Calculated properties

Formula	Space group	Theory	Remark	Energy of mixing from TiMnS4 and VMnS4 in the C2/m structure [meV/atom]
Mn2 S8 Ti1 V1	P-1, No. 2	vdW-DF-cx	doubtful: it includes the strain energy of another functional's geometry	3.352